* amorphous Ga-Zn oxide (Ga:Zn = 1:1), O atom (bonded to 2 Ga and 1 Zn; 3.30 Å from the defect) at interstitial H (charge -1; as H on metal; nearest metals Ga at 1.6 Å, Ga at 2.5 Å, Zn at 2.7 Å, Ga at 2.8 Å and Zn at 3.0 Å): r2SCAN (remark: not checked against measurements; a learned potential made the glass; usually not the lowest form at this charge; includes a lasting rearrangement of the glass; without the cell's charged background, about 0.2 eV higher per unit of positive charge; with the core hole its sign may differ) initial-state chemical shift of the O 1s binding energy from its mean in the defect-free film -0.17 eV, initial-state O 1s core-level binding energy shift relative to the same atom in the defect-free structure -0.12 eV
* amorphous indium-gallium oxide (1:2 In:Ga), O atom (neighbours Ga at 1.88 Å (which has 4 O), Ga at 1.93 Å (4 O), In at 2.15 Å (5 O); 2.35 Å from the defect) at interstitial H (charge -1; as H on metal; nearest metals Ga at 1.6 Å, Ga at 1.8 Å, Ga at 2.9 Å, Ga at 3.1 Å and In at 3.2 Å): r2SCAN (remark: not checked against measurements; a learned potential made the glass; usually not the lowest form at this charge; includes a lasting rearrangement of the glass; without the cell's charged background, about 0.2 eV higher per unit of positive charge; with the core hole its sign may differ) initial-state chemical shift of the O 1s binding energy from its mean in the defect-free film -0.12 eV, initial-state O 1s core-level binding energy shift relative to the same atom in the defect-free structure -0.73 eV
* amorphous indium-gallium oxide (1:5 In:Ga), O atom (bonded to 1 In and 2 Ga; 3.74 Å from the defect) at an O vacancy holding two H (charge 0; as two H on metals; the missing O was bonded to 3 Ga; nearest metals Ga at 1.9 Å, Ga at 2.0 Å, Ga at 2.1 Å, Ga at 3.7 Å and Ga at 3.9 Å): r2SCAN (remark: not checked against measurements; a learned potential made the glass; with the core hole its sign may differ) initial-state chemical shift of the O 1s binding energy from its mean in the defect-free film -0.36 eV, initial-state O 1s core-level binding energy shift relative to the same atom in the defect-free structure 0.11 eV
* amorphous InGaZnO4 (cooled at 3 K/ps), O atom (bonded to 2 In and 1 Zn; 3.79 Å from the defect) at an O vacancy (charge +2; the missing O was bonded to 1 Ga and 2 Zn; nearest metals Zn at 2.1 Å, Ga at 2.1 Å, Zn at 2.9 Å, In at 2.9 Å and Ga at 3.1 Å): r2SCAN (remark: not checked against measurements; a learned potential made the glass; includes a lasting rearrangement of the glass; without the cell's charged background, about 0.2 eV higher per unit of positive charge; with the core hole its sign may differ) initial-state chemical shift of the O 1s binding energy from its mean in the defect-free film -0.14 eV, initial-state O 1s core-level binding energy shift relative to the same atom in the defect-free structure -0.16 eV
* amorphous indium-zinc oxide (5:1 In:Zn), O atom (bonded to 4 In; 3.77 Å from the defect) at interstitial H (charge -1; as H on metal; nearest metals In at 1.7 Å, In at 2.5 Å, In at 3.1 Å, In at 3.3 Å and In at 3.4 Å): r2SCAN (remark: not checked against measurements; a learned potential made the glass; usually not the lowest form at this charge; includes a lasting rearrangement of the glass; without the cell's charged background, about 0.2 eV higher per unit of positive charge; with the core hole its sign may differ) initial-state chemical shift of the O 1s binding energy from its mean in the defect-free film -0.11 eV, initial-state O 1s core-level binding energy shift relative to the same atom in the defect-free structure -0.05 eV
* non-crystalline In–Ga–Zn oxide with [In]:[Ga]:[Zn] = 2:1:3, O atom (neighbours Zn at 1.94 Å (which has 3 O), Zn at 1.97 Å (3 O), Zn at 2.01 Å (4 O), Zn at 2.06 Å (4 O); 3.24 Å from the defect) at an O vacancy (charge 0; the missing O was bonded to 2 In and 2 Zn; nearest metals In at 1.3 Å, Zn at 2.1 Å, In at 2.4 Å, Zn at 3.1 Å and Zn at 3.1 Å): r2SCAN (remark: not checked against measurements; a learned potential made the glass; with the core hole its sign may differ) initial-state chemical shift of the O 1s binding energy from its mean in the defect-free film 0.56 eV, initial-state O 1s core-level binding energy shift relative to the same atom in the defect-free structure 0.22 eV
* amorphous gallium-zinc oxide (2:1 Ga:Zn), O atom (bonded to 3 Ga; 3.32 Å from the defect) at an O vacancy (charge +2; the missing O was bonded to 2 Ga and 2 Zn; nearest metals Ga at 2.2 Å, Zn at 2.4 Å, Ga at 2.4 Å, Zn at 2.7 Å and Zn at 2.8 Å): r2SCAN (remark: not checked against measurements; a learned potential made the glass; without the cell's charged background, about 0.2 eV higher per unit of positive charge; with the core hole its sign may differ) initial-state chemical shift of the O 1s binding energy from its mean in the defect-free film -0.01 eV, initial-state O 1s core-level binding energy shift relative to the same atom in the defect-free structure -0.05 eV
* amorphous indium-gallium oxide (2:1 In:Ga), O atom (bonded to 2 In and 1 Ga; 2.84 Å from the defect) at interstitial H (charge -1; as a hydroxyl; nearest metals Ga at 2.5 Å, In at 2.6 Å, In at 2.7 Å, Ga at 2.8 Å and In at 3.5 Å): r2SCAN (remark: not checked against measurements; a learned potential made the glass; it may ionize in a larger cell; metals trap two of the electrons, and in HSE06 such forms are almost never as stable as charge +1; without the cell's charged background, about 0.2 eV higher per unit of positive charge; with the core hole its sign may differ) initial-state chemical shift of the O 1s binding energy from its mean in the defect-free film -0.79 eV, initial-state O 1s core-level binding energy shift relative to the same atom in the defect-free structure -0.32 eV
* non-crystalline In–Ga–Zn oxide with [In]:[Ga]:[Zn] = 1:4:1, O atom (bonded to 1 In and 2 Ga; 2.84 Å from the defect) at an O vacancy (charge 0; the missing O was bonded to 3 Ga; nearest metals Ga at 1.2 Å, Ga at 1.7 Å, Ga at 3.0 Å, Zn at 3.1 Å and Ga at 3.5 Å): r2SCAN (remark: not checked against measurements; a learned potential made the glass; with the core hole its sign may differ) initial-state chemical shift of the O 1s binding energy from its mean in the defect-free film 0.38 eV, initial-state O 1s core-level binding energy shift relative to the same atom in the defect-free structure 0.08 eV
* amorphous In-Ga-Zn oxide (In:Ga:Zn = 3:2:1), O atom (bonded to 1 In, 1 Ga and 1 Zn; 2.65 Å from the defect) at interstitial H (charge -1; as a hydroxyl; nearest metals Ga at 2.3 Å, In at 2.5 Å, Ga at 2.5 Å, In at 2.6 Å and In at 2.9 Å): r2SCAN (remark: not checked against measurements; a learned potential made the glass; metals trap two of the electrons, and in HSE06 such forms are almost never as stable as charge +1; includes a lasting rearrangement of the glass; without the cell's charged background, about 0.2 eV higher per unit of positive charge; with the core hole its sign may differ) initial-state chemical shift of the O 1s binding energy from its mean in the defect-free film -0.07 eV, initial-state O 1s core-level binding energy shift relative to the same atom in the defect-free structure 0.13 eV
* amorphous indium-gallium oxide (3:1 In:Ga), O atom (bonded to 4 In; 1.86 Å from the defect) at an O vacancy (charge +2; the missing O was bonded to 3 In and 1 Ga; nearest metals In at 2.0 Å, In at 2.0 Å, Ga at 2.2 Å, In at 2.6 Å and Ga at 3.7 Å): r2SCAN (remark: not checked against measurements; a learned potential made the glass; without the cell's charged background, about 0.2 eV higher per unit of positive charge; with the core hole its sign may differ) initial-state chemical shift of the O 1s binding energy from its mean in the defect-free film 0.46 eV, initial-state O 1s core-level binding energy shift relative to the same atom in the defect-free structure -0.05 eV
* non-crystalline In–Ga–Zn oxide with [In]:[Ga]:[Zn] = 2:1:1, O atom (bonded to 1 In, 1 Ga and 2 Zn; to 1 In, 1 Ga and 1 Zn without the defect; 2.68 Å from the defect) at an O vacancy (charge 0; the missing O was bonded to 1 In and 2 Ga; nearest metals Ga at 1.1 Å, Ga at 1.7 Å, In at 2.6 Å, In at 3.0 Å and Zn at 3.3 Å): r2SCAN (remark: not checked against measurements; a learned potential made the glass; with the core hole its sign may differ) initial-state chemical shift of the O 1s binding energy from its mean in the defect-free film -0.07 eV, initial-state O 1s core-level binding energy shift relative to the same atom in the defect-free structure 0.00 eV
* amorphous In-Zn oxide (In:Zn = 1:3), O atom (bonded to 1 In and 3 Zn; to 1 In and 2 Zn without the defect; 2.96 Å from the defect) at an O vacancy holding one H (charge +1; as H on metal; the missing O was bonded to 4 Zn; nearest metals Zn at 1.9 Å, Zn at 2.0 Å, Zn at 2.0 Å, Zn at 3.0 Å and Zn at 3.5 Å): r2SCAN (remark: not checked against measurements; a learned potential made the glass; without the cell's charged background, about 0.2 eV higher per unit of positive charge; with the core hole its sign may differ) initial-state chemical shift of the O 1s binding energy from its mean in the defect-free film 0.06 eV, initial-state O 1s core-level binding energy shift relative to the same atom in the defect-free structure 0.30 eV
* amorphous In-Ga-Zn oxide (In:Ga:Zn = 2:3:1), O atom (bonded to 1 In and 2 Ga; 2.79 Å from the defect) at interstitial H (charge -1; as H on metal; nearest metals In at 1.9 Å, In at 1.9 Å, In at 2.8 Å, Ga at 3.0 Å and Ga at 3.1 Å): r2SCAN (remark: not checked against measurements; a learned potential made the glass; usually not the lowest form at this charge; includes a lasting rearrangement of the glass; without the cell's charged background, about 0.2 eV higher per unit of positive charge; with the core hole its sign may differ) initial-state chemical shift of the O 1s binding energy from its mean in the defect-free film 0.09 eV, initial-state O 1s core-level binding energy shift relative to the same atom in the defect-free structure -0.25 eV
* non-crystalline In–Ga–Zn oxide with [In]:[Ga]:[Zn] = 1:3:6, O atom (bonded to 3 Zn; 2.80 Å from the defect) at an O vacancy holding one H (charge -1; as H on metal; the missing O was bonded to 1 Ga and 3 Zn; nearest metals Zn at 1.5 Å, Ga at 1.7 Å, Zn at 2.0 Å, Zn at 2.3 Å and Ga at 3.4 Å): r2SCAN (remark: not checked against measurements; a learned potential made the glass; metals trap two of the electrons, and in HSE06 such forms are almost never as stable as charge +1; without the cell's charged background, about 0.2 eV higher per unit of positive charge; with the core hole its sign may differ) initial-state chemical shift of the O 1s binding energy from its mean in the defect-free film -0.67 eV, initial-state O 1s core-level binding energy shift relative to the same atom in the defect-free structure -0.07 eV
* amorphous In-Zn oxide (In:Zn = 1:2), O atom (bonded to 1 In and 3 Zn; 3.39 Å from the defect) at an O vacancy (charge 0; the missing O was bonded to 2 In and 1 Zn; nearest metals Zn at 1.6 Å, In at 1.7 Å, In at 1.8 Å, In at 3.3 Å and Zn at 3.6 Å): r2SCAN (remark: not checked against measurements; a learned potential made the glass; with the core hole its sign may differ) initial-state chemical shift of the O 1s binding energy from its mean in the defect-free film -0.10 eV, initial-state O 1s core-level binding energy shift relative to the same atom in the defect-free structure 0.02 eV